First-principles data

Calculations on the reaction TiF3Cl(g) + e⁻ → TiF3⁻(g) + Cl(g) with B2GP-PLYP-D3(BJ)//ωB97X-D3(BJ) (remark: not checked against measurements) yield a thermodynamic threshold (T = 0 K) of 3.14 eV.
With r²SCAN-D4//ωB97X-D3(BJ), we obtain for the gas-phase dissociative ionization e⁻ + SiMeBr3 → SiBr3 + CH3⁺ + 2 e⁻ (remark: not checked against measurements) a thermodynamic threshold (T = 0 K) of 13.65 eV.
Calculations on the gas-phase dissociative ionization e⁻ + Ti(C5Me5) → Ti + C5Me5⁺ + 2 e⁻ with r²SCAN-D4//ωB97X-D3(BJ) (remark: not checked against measurements; a ground state's spin is unsure) yield a thermodynamic threshold (T = 0 K) of 10.43 eV.
With r²SCAN-D4//ωB97X-D3(BJ), we obtain for the gas-phase dissociative ionization e⁻ + CF3C≡CH → CF2CCH⁺ + F + 2 e⁻ (parent molecule: 3,3,3-trifluoropropyne) a thermodynamic threshold (T = 0 K) of 12.98 eV.
With B2GP-PLYP-D3(BJ)//ωB97X-D3(BJ), we obtain for the gas-phase dissociative electron attachment e⁻ + Ta(NtBu)(NEt2)2 → Ta(NEt2)2⁻ + NtBu (remark: not checked against measurements; a ground state's spin is unsure; spin-contaminated) a thermodynamic threshold (T = 0 K) of 6.29 eV.
Calculations on the reaction WClBr3(g) + e⁻ → WBr3⁻(g) + Cl(g) with PBE0-D3(BJ)//ωB97X-D3(BJ) (remark: not checked against measurements) yield a thermodynamic threshold (T = 0 K) of 1.88 eV.
Calculations on the gas-phase ion-pair dissociation e⁻ + TaF5(CO) → TaF4(CO)⁺ + F⁻ + e⁻ with r²SCAN-D4//ωB97X-D3(BJ) (remark: not checked against measurements) yield a thermodynamic threshold (T = 0 K) of 9.94 eV.
Calculations on the gas-phase dissociative ionization e⁻ + SiMe(OH)3 → Si(OH)3⁺ + CH3 + 2 e⁻ with PBE0-D3(BJ)//ωB97X-D3(BJ) (remark: not checked against measurements) yield a thermodynamic threshold (T = 0 K) of 10.80 eV.
With r²SCAN-D4//ωB97X-D3(BJ), we obtain for the gas-phase dissociative ionization e⁻ + BEt2Cl → BEt2⁺ + Cl + 2 e⁻ (remark: not checked against measurements) a thermodynamic threshold (T = 0 K) of 11.21 eV.
Calculations on the gas-phase ion-pair dissociation e⁻ + PtOCl2 → PtCl2⁺ + O⁻ + e⁻ with r²SCAN-D4//ωB97X-D3(BJ) (remark: not checked against measurements; a ground state's spin is unsure) yield a thermodynamic threshold (T = 0 K) of 11.89 eV.
Calculations on the gas-phase dissociative ionization e⁻ + CHCl=CHCl → CHCl⁺ + CHCl + 2 e⁻ (parent molecule: (Z)-1,2-dichloroethylene) with ωB97M-V//ωB97X-D3(BJ) (remark: a ground state's spin is unsure) yield a thermodynamic threshold (T = 0 K) of 15.63 eV.
With ωB97M-V//ωB97X-D3(BJ), we obtain for the gas-phase dissociative ionization e⁻ + TMDSO → CH3SiHOSiH(CH3)2⁺ (rearranged) + CH3 + 2 e⁻ (parent molecule: 1,1,3,3-tetramethyldisiloxane) (remark: not checked against measurements) a thermodynamic threshold (T = 0 K) of 10.08 eV.
With PBE0-D3(BJ)//ωB97X-D3(BJ), we obtain for the gas-phase ion-pair formation e⁻ + n-C3F7I → CF3CF2CFI⁺ + F⁻ + e⁻ (parent molecule: heptafluoro-1-iodopropane) (remark: not checked against measurements) a thermodynamic threshold (T = 0 K) of 9.99 eV.
With PBE0-D3(BJ)//ωB97X-D3(BJ), we obtain for the gas-phase ion-pair formation e⁻ + AlMe(NHtBu) → Al(NHtBu)⁺ + CH3⁻ + e⁻ (remark: not checked against measurements) a thermodynamic threshold (T = 0 K) of 9.49 eV.
With B2GP-PLYP-D3(BJ)//ωB97X-D3(BJ), we obtain for the gas-phase dissociative electron attachment e⁻ + SiI(NMe2)3 → Si(NMe2)3⁻ + I (remark: not checked against measurements) a thermodynamic threshold (T = 0 K) of 2.68 eV.
Calculations on dissociative electron ionisation of an isolated NbOBr3 molecule into NbBr3⁺, atomic oxygen and 2 outgoing electrons with ωB97M-V//ωB97X-D3(BJ) (remark: not checked against measurements) yield a thermodynamic threshold (T = 0 K) of 15.18 eV.